Computed values

Task: estimate the r2SCAN result for ScAg₂ (No. 139).
Answer: net magnetic moment 0.00 μB per atom

Task: estimate the PBE result for Cs₃GaF₆ (No. 225).
Answer: net magnetic moment 0.00 μB per atom